Simulation summary

KAgCl4 in C2/c was studied in r2SCAN+rVV10 shifted to the HSE06 gap, where its refractive index (589 nm, nearly ⊥ bc plane) equals 2.84, its n at 589 nm along the indicatrix axis 8° from the crystallographic c axis equals 3.07 and its index of refraction for b-polarized light (589 nm) equals 3.60.
Within r2SCAN+rVV10 shifted to the HSE06 gap, Tl2Sn(BO3)2 in R-3m is found to have an ordinary index n_o at 589 nm (E ⊥ c) of 2.07 and a refractive index n in the crystallographic c direction at λ = 589 nm of 1.96.
Within r2SCAN shifted to the HSE06 gap with spin–orbit coupling, Pb2Bi2S5 in P-3m1 is found to have an ordinary index n_o at 589 nm (E ⊥ c) of 4.91 and a refractive index n in the crystallographic c direction at λ = 589 nm of 4.74.
Within r2SCAN shifted to the HSE06 gap, AlSiAs3 in Pnma is found to have a refractive index n along [100] at λ = 589 nm of 4.34, an index of refraction for b-polarized light (589 nm) of 4.40 and a refractive index n in the crystallographic c direction at λ = 589 nm of 4.42.